We ran r²SCAN+rVV10 on a free-standing (101) film of 8 cation layers cut from polar orthorhombic (Pca21) ZrO2 (polar axis c, with 1 NH3 taken up on each face per 37 Å² cell) (remark: not checked against measurements; includes the effect of the field from its faces' net charge; the bare film is only metastable; it may have no barrier to the lower form; only metastable) and found that its [E(slab + n NH3) − E(bare slab) − n E(NH3)]/n is -1.576 eV.